Within r2SCAN meta-GGA, Rb2HgSe2 (C2/m) is found to have a mean distance from the Rb site to its 8 nearest neighbours of 3.669 Å.